Computed values

[r2SCAN] CaBAsO5 (space group #144): bulk modulus = 103 GPa
[r2SCAN] hafnium nitride (Hf7N8) (space group #225): bulk modulus = 251 GPa
[r2SCAN+D4] Bi7Te5 (space group P-3m1): bulk modulus = 34 GPa
[PBEsol] AlTi4N3 MAX phase: bulk modulus = 212 GPa; vs expt.: bulk modulus = 185 GPa (sound velocities)
[r2SCAN+D4] AgTe5 (space group Cmcm): bulk modulus = 50 GPa
[r2SCAN] BaMg3ZnTe5 (space group P213): bulk modulus = 32 GPa
[r2SCAN+rVV10] Zn3AsTe2 (space group #164): bulk modulus = 44 GPa
[r2SCAN] Ti6Sn3C4 (space group P-6m2): bulk modulus = 147 GPa
[r2SCAN] calcium tungsten oxide (CaWO4) (space group #60): bulk modulus = 99 GPa; vs expt.: CaWO4 (scheelite, I41/a): bulk modulus = 76.5 GPa (single crystal, 298 K, adiabatic)
[r2SCAN] Pd-Tl compound Pd13Tl2 (space group #69): bulk modulus = 157 GPa
[r2SCAN] nickel platinum boride (Ni3Pt7B) (space group #63): bulk modulus = 227 GPa
[r2SCAN] Y-Zr-In-Sn compound Y3Zr2InSn2 (space group #63): bulk modulus = 77 GPa
[r2SCAN+rVV10] zirconium tantalum sulfide (ZrTa2S7) (space group #11): bulk modulus = 46 GPa
[r2SCAN] iridium oxide (IrO3) (space group #204): bulk modulus = 120 GPa
[r2SCAN+rVV10] Ti4Sb2Se3S8 (space group P-1): bulk modulus = 27 GPa
[r2SCAN] lanthanum iron silicide (LaFeSi) (space group #129): bulk modulus = 63 GPa